Compound & Case & Functional & Remark & Result \\
\hline
amorphous phase of In-Ga-Zn-O with 10:1:1 cation stoichiometry & In atom (bonded to 6 O at 2.14 to 2.25 Å), defect-free, quenched sample 5 & r²SCAN with semicore states & such values missed their lab check, which had only other elements; a learned potential made the glass & C_Q (e²qQ/h) of ¹¹⁵In 82 MHz \\
amorphous phase of In-Ga-Zn-O with 1:1:2 cation stoichiometry & In atom (bonded to 6 O; 3.59 Å from the defect) at interstitial H (charge -1; as a hydroxyl; nearest metals Zn at 2.4 Å, Zn at 2.4 Å, Zn at 2.5 Å, Zn at 2.8 Å and In at 2.9 Å) & LAK on r²SCAN geometries & such values missed their lab check, which had only other elements; a learned potential made the glass; it may ionize in a larger cell; metals trap two of the electrons, and in HSE06 such forms are almost never as stable as charge +1; includes a lasting rearrangement of the glass & C_Q (e²qQ/h) of ¹¹⁵In 131 MHz \\
amorphous In-Zn oxide (In:Zn = 5:1) & In atom (neighbours O at 2.09, 2.13, 2.18, 2.18 and 2.18 Å; H at 1.87 Å; nearest metal In at 3.13 Å; 1.87 Å from the defect) at an O vacancy with one H 3.7 Å away (charge -1; as H on metal; the missing O was bonded to 3 In; the metals nearest to the vacant site are In at 1.9 Å, In at 2.0 Å, In at 2.4 Å, In at 2.7 Å and Zn at 4.0 Å) & HSE06 on r²SCAN geometries & such values missed their lab check, which had only other elements; a learned potential made the glass; the structure isn't a minimum in HSE06; it may ionize in a larger cell; metals trap two of the electrons, and in HSE06 such forms are almost never as stable as charge +1 & C_Q (e²qQ/h) of ¹¹⁵In 160 MHz; EFG asymmetry parameter η 0.80 \\
amorphous In-Ga-Zn oxide (In:Ga:Zn = 5:1:6) & In atom (bonded to 5 O; 2.68 Å from the defect) at interstitial H (charge -1; as a hydroxyl; nearest metals In at 2.7 Å, Zn at 2.7 Å, Ga at 2.8 Å, Zn at 2.8 Å and Zn at 3.3 Å) & HSE06 on r²SCAN geometries & such values missed their lab check, which had only other elements; a learned potential made the glass; it may ionize in a larger cell; metals trap two of the electrons, and in HSE06 such forms are almost never as stable as charge +1 & C_Q (e²qQ/h) of ¹¹⁵In 113 MHz \\
amorphous phase of In-Ga-Zn-O with 3:1:1 cation stoichiometry & In atom (bonded to 6 O at 2.11 to 2.30 Å), defect-free, quenched sample 7 & r²SCAN with semicore states & such values missed their lab check, which had only other elements; a learned potential made the glass & C_Q (e²qQ/h) of ¹¹⁵In 197 MHz \\
amorphous In-Zn oxide (In:Zn = 1:1) & In atom (bonded to 5 O; 3.33 Å from the defect) at an O vacancy holding two H (charge 0; as two H on metals; the missing O was bonded to 3 In; nearest metals In at 1.9 Å, In at 2.3 Å, In at 2.4 Å, Zn at 3.2 Å and Zn at 3.3 Å) & HSE06 on r²SCAN geometries & such values missed their lab check, which had only other elements; a learned potential made the glass; includes a lasting rearrangement of the glass & C_Q (e²qQ/h) of ¹¹⁵In 164 MHz \\
a-InZnO (In:Zn = 2:1) & In atom (bonded to 5 O; 2.74 Å from the defect) at interstitial H (charge -1; as a hydroxyl; nearest metals Zn at 2.3 Å, In at 2.5 Å, In at 2.7 Å, In at 2.8 Å and In at 2.9 Å) & r²SCAN & such values missed their lab check, which had only other elements; a learned potential made the glass; it may ionize in a larger cell; metals trap two of the electrons, and in HSE06 such forms are almost never as stable as charge +1 & C_Q (e²qQ/h) of ¹¹⁵In -201 MHz; EFG asymmetry parameter η 0.42 \\
amorphous phase of In-Ga-Zn-O with 4:1:1 cation stoichiometry & In atom (bonded to 6 O at 2.06 to 2.44 Å), defect-free, quenched sample 7 & LAK on r²SCAN geometries & such values missed their lab check, which had only other elements; a learned potential made the glass; the sign means little, as η is near 1 & C_Q (e²qQ/h) of ¹¹⁵In 169 MHz \\
amorphous phase of In-Ga-Zn-O with 1:2:1 cation stoichiometry & In atom (bonded to 4 O; to 5 O without the defect; 2.64 Å from the defect) at an O vacancy holding one H (charge +1; as H on metal; the missing O was bonded to 1 In, 1 Ga and 1 Zn; nearest metals Ga at 1.8 Å, Zn at 2.3 Å, In at 2.6 Å, Ga at 3.2 Å and Zn at 3.3 Å) & LAK on r²SCAN geometries & such values missed their lab check, which had only other elements; a learned potential made the glass & C_Q (e²qQ/h) of ¹¹⁵In -248 MHz \\
amorphous phase of In-Ga-Zn-O with 2:3:1 cation stoichiometry & In atom (bonded to 5 O; to 6 O without the defect; 2.31 Å from the defect) at an O vacancy (charge +2; the missing O was bonded to 2 In, 1 Ga and 1 Zn; nearest metals In at 2.1 Å, Ga at 2.2 Å, In at 2.3 Å, Zn at 2.6 Å and In at 3.2 Å) & LAK on r²SCAN geometries & such values missed their lab check, which had only other elements; a learned potential made the glass & C_Q (e²qQ/h) of ¹¹⁵In -144 MHz \\
amorphous In-Ga-Zn oxide (In:Ga:Zn = 3:2:1) & In atom (with a share of the trapped electrons; neighbours O at 2.07, 2.17, 2.20 and 2.27 Å; nearest metal In at 2.79 Å; 2.82 Å from the defect) at interstitial H (charge -1; as a hydroxyl; nearest metals Ga at 2.4 Å, In at 2.8 Å, In at 3.0 Å, In at 3.2 Å and Ga at 3.2 Å) & HSE06 on r²SCAN geometries & such values missed their lab check, which had only other elements; a learned potential made the glass; it may ionize in a larger cell; metals trap two of the electrons, and in HSE06 such forms are almost never as stable as charge +1; includes a lasting rearrangement of the glass; the sign means little, as η is near 1 & C_Q (e²qQ/h) of ¹¹⁵In -363 MHz; EFG asymmetry parameter η 0.95 \\
amorphous phase of In-Ga-Zn-O with 2:1:3 cation stoichiometry & In atom (bonded to 6 O; 3.97 Å from the defect) at an O vacancy holding one H (charge +1; as H on metal; the missing O was bonded to 2 In and 1 Ga; nearest metals In at 2.1 Å, In at 2.3 Å, Ga at 2.7 Å, Zn at 3.0 Å and Ga at 3.2 Å) & r²SCAN & such values missed their lab check, which had only other elements; a learned potential made the glass; includes a lasting rearrangement of the glass & C_Q (e²qQ/h) of ¹¹⁵In 360 MHz; EFG asymmetry parameter η 0.62 \\
amorphous phase of In-Ga-Zn-O with 3:1:2 cation stoichiometry & In atom (bonded to 6 O; to 5 O without the defect; 3.86 Å from the defect) at an O vacancy (charge +2; the missing O was bonded to 1 In, 2 Ga and 1 Zn; nearest metals Zn at 2.2 Å, Ga at 2.3 Å, Ga at 2.4 Å, In at 2.5 Å and Zn at 3.4 Å) & LAK on r²SCAN geometries & such values missed their lab check, which had only other elements; a learned potential made the glass & C_Q (e²qQ/h) of ¹¹⁵In -205 MHz \\
a-InGaO (In:Ga = 1:1) & In atom (neighbours O at 2.09, 2.12, 2.19 and 2.21 Å; H at 1.86 Å; nearest metal In at 3.33 Å; 1.86 Å from the defect) at an O vacancy holding one H (charge -1; as H on metal; the missing O was bonded to 4 In; nearest metals In at 2.0 Å, In at 2.1 Å, In at 2.3 Å, In at 2.4 Å and In at 3.8 Å) & HSE06 on r²SCAN geometries & such values missed their lab check, which had only other elements; a learned potential made the glass; it may ionize in a larger cell; metals trap two of the electrons, and in HSE06 such forms are almost never as stable as charge +1 & C_Q (e²qQ/h) of ¹¹⁵In 189 MHz; EFG asymmetry parameter η 0.36 \\
glassy In2O3 & In atom (with a share of the trapped electrons; neighbours O at 2.06, 2.24, 2.24 and 2.38 Å; nearest metal In at 3.19 Å; 3.72 Å from the defect) at interstitial H (charge -1; as a hydroxyl; nearest metals In at 2.6 Å, In at 2.7 Å, In at 2.7 Å, In at 2.8 Å and In at 2.9 Å) & LAK on r²SCAN geometries & such values missed their lab check, which had only other elements; a learned potential made the glass; it may ionize in a larger cell; metals trap two of the electrons, and in HSE06 such forms are almost never as stable as charge +1; includes a lasting rearrangement of the glass & C_Q (e²qQ/h) of ¹¹⁵In -304 MHz; EFG asymmetry parameter η 0.33 \\
a-InGaO (In:Ga = 1:2) & In atom (bonded to 5 O; 3.30 Å from the defect) at interstitial H (charge +1; as a hydroxyl; nearest metals Ga at 2.3 Å, In at 2.7 Å, Ga at 3.1 Å, In at 3.3 Å and Ga at 3.3 Å) & HSE06 on r²SCAN geometries & such values missed their lab check, which had only other elements; a learned potential made the glass & C_Q (e²qQ/h) of ¹¹⁵In 249 MHz \\
a-InGaO (In:Ga = 1:5) & In atom (bonded to 6 O at 2.11 to 2.43 Å), defect-free, quenched sample 6 & LAK on r²SCAN geometries & such values missed their lab check, which had only other elements; a learned potential made the glass & C_Q (e²qQ/h) of ¹¹⁵In -152 MHz \\
a-InGaO (In:Ga = 3:1) & In atom (bonded to 6 O; to 5 O without the defect; 2.76 Å from the defect) at interstitial H (charge -1; as a hydroxyl; nearest metals In at 2.5 Å, In at 2.5 Å, In at 2.8 Å, In at 3.0 Å and In at 3.3 Å) & r²SCAN & such values missed their lab check, which had only other elements; a learned potential made the glass; it may ionize in a larger cell; metals trap two of the electrons, and in HSE06 such forms are almost never as stable as charge +1; includes a lasting rearrangement of the glass & C_Q (e²qQ/h) of ¹¹⁵In -118 MHz; EFG asymmetry parameter η 0.81 \\
InGaZnO4 (amorphous, quench rate = 3 K/ps) & In atom (bonded to 6 O; 3.42 Å from the defect) at an O vacancy with one H 2.2 Å away (charge -1; as H on metal; the missing O was bonded to 2 Ga and 1 Zn; the metals nearest to the vacant site are Ga at 1.6 Å, Ga at 1.6 Å, Zn at 2.1 Å, Ga at 3.2 Å and Zn at 3.4 Å) & HSE06 on r²SCAN geometries & such values missed their lab check, which had only other elements; a learned potential made the glass; metals trap two of the electrons, and in HSE06 such forms are almost never as stable as charge +1 & C_Q (e²qQ/h) of ¹¹⁵In -112 MHz \\
a-InZnO (In:Zn = 1:2) & In atom (bonded to 6 O; 3.70 Å from the defect) at an O vacancy holding two H (charge +2; as one H on metal and a hydroxyl; the missing O was bonded to 1 In and 3 Zn; nearest metals Zn at 1.7 Å, In at 1.9 Å, Zn at 2.2 Å, Zn at 2.7 Å and In at 3.3 Å) & r²SCAN & such values missed their lab check, which had only other elements; a learned potential made the glass; the sign means little, as η is near 1 & C_Q (e²qQ/h) of ¹¹⁵In -101 MHz; EFG asymmetry parameter η 0.90 \\
amorphous In-Ga-Zn oxide (In:Ga:Zn = 1:3:6) & In atom (bonded to 6 O at 2.15 to 2.28 Å), defect-free, quenched sample 5 & r²SCAN with semicore states & such values missed their lab check, which had only other elements; a learned potential made the glass & C_Q (e²qQ/h) of ¹¹⁵In 128 MHz \\
amorphous phase of In-Ga-Zn-O with 5:1:3 cation stoichiometry & In atom (bonded to 5 O; to 7 O without the defect; 3.69 Å from the defect) at interstitial H (charge -1; as a hydroxyl; nearest metals Ga at 2.3 Å, Zn at 2.4 Å, In at 2.7 Å, Zn at 2.8 Å and In at 2.9 Å) & r²SCAN & such values missed their lab check, which had only other elements; a learned potential made the glass; it may ionize in a larger cell; metals trap two of the electrons, and in HSE06 such forms are almost never as stable as charge +1; includes a lasting rearrangement of the glass & C_Q (e²qQ/h) of ¹¹⁵In -198 MHz; EFG asymmetry parameter η 0.43 \\
amorphous phase of In-Ga-Zn-O with 1:1:4 cation stoichiometry & In atom (with a share of the trapped electrons; neighbours O at 2.10, 2.17, 2.25 and 2.38 Å; nearest metal In at 2.81 Å; 2.42 Å from the defect) at an O vacancy holding one H (charge -1; as H on metal; the missing O was bonded to 1 In, 1 Ga and 2 Zn; nearest metals Ga at 1.9 Å, Zn at 2.1 Å, In at 2.4 Å, Zn at 2.6 Å and In at 3.3 Å) & r²SCAN & such values missed their lab check, which had only other elements; a learned potential made the glass; it may ionize in a larger cell; metals trap two of the electrons, and in HSE06 such forms are almost never as stable as charge +1; the sign means little, as η is near 1 & C_Q (e²qQ/h) of ¹¹⁵In 315 MHz; EFG asymmetry parameter η 0.94 \\
a-InGaO (In:Ga = 2:1) & In atom (bonded to 5 O; to 6 O without the defect; 2.44 Å from the defect) at an O vacancy (charge 0; the missing O was bonded to 4 In; nearest metals In at 1.7 Å, In at 1.9 Å, In at 2.3 Å, In at 2.4 Å and Ga at 3.5 Å) & HSE06 on r²SCAN geometries & such values missed their lab check, which had only other elements; a learned potential made the glass; it may ionize in a larger cell & C_Q (e²qQ/h) of ¹¹⁵In 261 MHz \\
amorphous phase of In-Ga-Zn-O with 2:1:2 cation stoichiometry & In atom (bonded to 5 O; 3.30 Å from the defect) at an O vacancy holding one H (charge +1; as H on metal; the missing O was bonded to 1 In, 1 Ga and 1 Zn; nearest metals Ga at 1.7 Å, In at 2.3 Å, Zn at 2.4 Å, In at 3.3 Å and Zn at 3.3 Å) & LAK on r²SCAN geometries & such values missed their lab check, which had only other elements; a learned potential made the glass & C_Q (e²qQ/h) of ¹¹⁵In -124 MHz \\
a-InZnO (In:Zn = 1:3) & In atom (neighbours O at 2.08, 2.09, 2.17, 2.26, 2.28 and 2.28 Å; nearest metal Zn at 3.01 Å; 2.67 Å from the defect) at interstitial H (charge +1; as a hydroxyl; nearest metals Zn at 2.4 Å, Zn at 2.5 Å, In at 2.6 Å, In at 2.7 Å and In at 2.7 Å) & LAK on r²SCAN geometries & such values missed their lab check, which had only other elements; a learned potential made the glass & C_Q (e²qQ/h) of ¹¹⁵In -227 MHz; EFG asymmetry parameter η 0.31 \\